Computed values

Compound & Case & Method & Remark & ΔG$_{rxn}$ at 25 °C [kJ/mol] \\
\hline
solution-phase reaction H$_3$PO$_4$ + SiF$_3$(OH) → H$_2$O + SiF$_3$(OP(O)(OH)$_2$) with water as the solvent & purely implicit solvation in pure water, undissociated molecules at 1 M & DLPNO-CCSD(T)/CBS//B3LYP-D4 plus ωB97M-V/SMD solvation & checked against only a few measurements & 22.6 \\